HSE06 gives BaAlSi5O2N7 (P1, No. 1) a formation energy of -1.66 eV/atom.